Simulation summary

| formula | symmetry | system | method | remark | result | observed |
|---|---|---|---|---|---|---|
| Ba$_4$In | No. 87 | - | DFT (r2SCAN) | - | density ρ 4.046 g/cc; mean nearest-neighbour distance 3.612 Å; cell parameter a 11.16 Å; lattice parameter c 4.377 Å; avg. NN distance at the In site (8 neighbors) 3.612 Å | - |
| ZrAgSn | Pnma | - | DFT (PBEsol) | - | density ρ 8.730 g/cc; mean nearest-neighbour distance 2.796 Å; cell parameter a 6.543 Å; unit-cell edge length b 4.575 Å; lattice parameter c 8.078 Å; avg. NN distance at the Ag site (10 neighbors) 2.987 Å | - |
| HgWF$_6$ | No. 148 | - | DFT (PBEsol) | - | density ρ 4.336 g/cc; mean nearest-neighbour distance 2.067 Å; cell parameter a 5.791 Å; lattice parameter c 19.72 Å; avg. NN distance at the W site (6 neighbors) 1.845 Å | - |
| In$_3$AsSb$_2$ | No. 164 | P3m1 chemical order, 17% hetero-pairs | DFT (r2SCAN) | doubtful: a label or description may not fit the structure that was computed | density ρ 6.931 g/cc; mean nearest-neighbour distance 2.943 Å; cell parameter a 4.168 Å; lattice parameter c 21.12 Å | - |
| Hf4WN4 | I4/m | - | DFT (r2SCAN) | - | density ρ 14.44 g/cc; mean nearest-neighbour distance 2.190 Å; cell parameter a 6.974 Å; lattice parameter c 4.510 Å; avg. NN distance at the W site (4 neighbors) 2.229 Å | - |
| Ba$_2$Au$_3$Se$_2$Te$_2$ | No. 139 | - | DFT (r2SCAN) | - | density ρ 7.173 g/cc; mean nearest-neighbour distance 2.830 Å; cell parameter a 5.454 Å; lattice parameter c 19.90 Å; avg. NN distance at the Au site (4 neighbors) 2.740 Å | - |
| TiCo$_6$Al$_6$ | No. 71 | - | DFT (r2SCAN) | - | density ρ 5.557 g/cc; mean nearest-neighbour distance 2.486 Å; cell parameter a 4.838 Å; unit-cell edge length b 8.337 Å; lattice parameter c 8.348 Å; avg. NN distance at the Co site (10 neighbors) 2.476 Å | - |
| Hg5CrNi2O8 | P4/mmm | - | DFT (r2SCAN) | - | density ρ 10.29 g/cc; mean nearest-neighbour distance 2.125 Å; cell parameter a 4.393 Å; lattice parameter c 10.87 Å; avg. NN distance at the Hg site (6 neighbors) 2.468 Å | - |
| Zn2SbTi3O8 | R-3m | - | DFT (r2SCAN) | - | density ρ 5.407 g/cc; mean nearest-neighbour distance 2.029 Å; cell parameter a 5.858 Å; lattice parameter c 16.25 Å; avg. NN distance at the Ti site (6 neighbors) 2.054 Å | - |
| NiAgRu$_6$ | No. 10 | - | DFT (PBEsol) | - | density ρ 11.93 g/cc; mean nearest-neighbour distance 2.617 Å; cell parameter a 4.614 Å; unit-cell edge length b 2.667 Å; lattice parameter c 8.882 Å; β (conventional cell) 100.2 ° | - |
| InSiP | R3m | - | DFT (r2SCAN) | - | density ρ 4.054 g/cc; mean nearest-neighbour distance 2.424 Å; cell parameter a 4.040 Å; lattice parameter c 30.22 Å; avg. NN distance at the In site (4 neighbors) 2.538 Å | - |
| ScFeAl$_2$ | No. 63 | ferromagnetic (100) sheets with alternating magnetization | DFT (PBEsol) | - | density ρ 4.106 g/cc; mean nearest-neighbour distance 2.495 Å | - |
| ordered Mg$_{0.25}$Zn$_{0.75}$Se | No. 156 | - | DFT (PBEsol) | - | density ρ 4.777 g/cc; mean nearest-neighbour distance 2.454 Å; cell parameter a 4.030 Å; lattice parameter c 13.26 Å; avg. NN distance at the Se site (4 neighbors) 2.474 Å | - |
| Nb2Ti4Mo3 | P-3m1 | - | DFT (r2SCAN) | - | density ρ 7.435 g/cc; mean nearest-neighbour distance 2.567 Å; cell parameter a 4.660 Å; lattice parameter c 7.898 Å; avg. NN distance at the Ti site (8 neighbors) 2.797 Å | - |
| AgYTe2 | I-42d | - | DFT (r2SCAN) | - | density ρ 5.053 g/cc; mean nearest-neighbour distance 2.862 Å; cell parameter a 6.595 Å; lattice parameter c 13.66 Å; avg. NN distance at the Y site (4 neighbors) 2.951 Å | AgYTe2 (trigonal, CuScS2 type, P3m1): density = 6.6 g/cm³ (X-ray) |
| Ag$_2$NiSnS$_4$ | No. 82 | - | DFT (PBEsol) | - | density ρ 5.116 g/cc; mean nearest-neighbour distance 2.290 Å; cell parameter a 5.591 Å; lattice parameter c 10.83 Å; avg. NN distance at the Ni site (4 neighbors) 2.179 Å | - |
| Sc3Te2S2 | C2/m | - | DFT (PBEsol) | - | density ρ 4.512 g/cc; mean nearest-neighbour distance 2.638 Å; cell parameter a 13.81 Å; unit-cell edge length b 3.904 Å; lattice parameter c 6.586 Å; β (conventional cell) 109.7 ° | - |
| ZnSc2GeN4 | I-42m | - | DFT (PBEsol) | - | density ρ 4.596 g/cc; mean nearest-neighbour distance 1.956 Å; cell parameter a 4.717 Å; lattice parameter c 9.223 Å; avg. NN distance at the Sc site (4 neighbors) 2.073 Å | - |
| Zr$_2$GeSb$_3$ | No. 115 | - | DFT (r2SCAN) | - | density ρ 7.563 g/cc; mean nearest-neighbour distance 2.932 Å; cell parameter a 3.954 Å; lattice parameter c 8.712 Å; Sb-site bond distance averaged over the first neighbor shell 3.113 Å | - |
| GeBiSbSe$_4$ | No. 8 | - | r2SCAN+rVV10 | - | density ρ 6.394 g/cc; mean nearest-neighbour distance 2.787 Å | - |
| ScIn$_3$S$_6$ | No. 155 | R32 chemical order, 38% hetero-pairs | hybrid DFT (HSE06) | - | density ρ 4.413 g/cc; mean nearest-neighbour distance 2.557 Å; cell parameter a 6.554 Å; lattice parameter c 35.31 Å | - |
| TaTi$_2$ | No. 227 | - | DFT (r2SCAN) | - | density ρ 8.793 g/cc; mean nearest-neighbour distance 2.796 Å; cell parameter a 7.477 Å; avg. NN distance at the Ti site (6 neighbors) 2.644 Å | - |
| TiV$_2$W | No. 71 | - | DFT (r2SCAN) | - | density ρ 9.356 g/cc; mean nearest-neighbour distance 2.604 Å; cell parameter a 3.097 Å; unit-cell edge length b 4.429 Å; lattice parameter c 8.632 Å; avg. NN distance at the W site (8 neighbors) 2.637 Å | - |
| MgZn5SiO8 | Immm | - | DFT (r2SCAN) | - | density ρ 5.639 g/cc; mean nearest-neighbour distance 1.967 Å; cell parameter a 5.943 Å; unit-cell edge length b 5.966 Å; lattice parameter c 8.426 Å; avg. NN distance at the Mg site (6 neighbors) 2.100 Å | - |
| Ni5InCu4Bi2 | Cm | - | DFT (PBEsol) | - | density ρ 10.92 g/cc; mean nearest-neighbour distance 2.589 Å; cell parameter a 13.71 Å; unit-cell edge length b 3.940 Å; lattice parameter c 7.085 Å; β (conventional cell) 120.8 ° | - |
| V$_2$Fe$_3$Co | No. 194 | - | DFT (PBEsol) | - | density ρ 8.183 g/cc; mean nearest-neighbour distance 2.366 Å; cell parameter a 4.530 Å; lattice parameter c 7.498 Å; avg. NN distance at the V site (16 neighbors) 2.695 Å | - |
| Mo$_5$Ga$_2$C$_3$ | No. 166 | - | DFT (r2SCAN) | - | density ρ 8.543 g/cc; mean nearest-neighbour distance 2.242 Å; cell parameter a 3.065 Å; lattice parameter c 46.96 Å; Mo-site bond distance averaged over the first neighbor shell 2.136 Å | - |
| RhGa2O6 | Pnnm | - | DFT (r2SCAN) | - | density ρ 5.881 g/cc; mean nearest-neighbour distance 1.922 Å; cell parameter a 4.473 Å; unit-cell edge length b 5.090 Å; lattice parameter c 8.392 Å; avg. NN distance at the Rh site (6 neighbors) 1.925 Å | - |
| NiH3 | R-3c | - | DFT (PBEsol) | - | density ρ 4.361 g/cc; mean nearest-neighbour distance 1.570 Å; cell parameter a 4.010 Å; lattice parameter c 10.12 Å; avg. NN distance at the H site (2 neighbors) 1.570 Å | - |
| Mg$_2$Pb$_3$GeSn$_2$S$_8$ | No. 12 | - | hybrid DFT (HSE06) | - | density ρ 5.556 g/cc; mean nearest-neighbour distance 2.783 Å; cell parameter a 13.91 Å; unit-cell edge length b 8.037 Å; lattice parameter c 8.081 Å; β (conventional cell) 125.1 ° | - |
| monteponite (CdO) | - | (110)-plane biaxial strain: -1% | DFT (r2SCAN) | - | density ρ 8.262 g/cc; mean nearest-neighbour distance 2.329 Å; min. O–1NN distance 2.329 Å; maximum first-shell O–neighbour separation r$_{max}$ 2.354 Å; strain perpendicular to the (110) plane 1.064 % | unstrained CdO (Fm-3m): density = 8.11 g/cm³ (crystalline) |
| FrAgCu$_2$S$_2$ | No. 12 | - | DFT (PBEsol) | - | density ρ 5.089 g/cc; mean nearest-neighbour distance 2.427 Å; cell parameter a 9.738 Å; unit-cell edge length b 5.285 Å; lattice parameter c 6.622 Å; β (conventional cell) 91.37 ° | - |